First-principles data

| Compound | Symmetry | System | Theory | Remark | Result |
|---|---|---|---|---|---|
| Ba₃OS₂ | P3̄m1 | P3m1 order with 17% unlike pairs | DFT-PBEsol | - | hole conductivity effective mass (directional harmonic mean) 0.725 m0; polycrystalline shear modulus in the Voigt-Reuss-Hill approximation 24.03 GPa; Young's modulus E in the Hill approximation 62.56 GPa; elastic constant C11 77.22 GPa; elastic constant C12 42.33 GPa; elastic constant C13 38.76 GPa |
| K₅CuP₂ | R3̄m | - | DFT-HSE06 | doubtful | hole conductivity effective mass (directional harmonic mean) 4.279 m0 |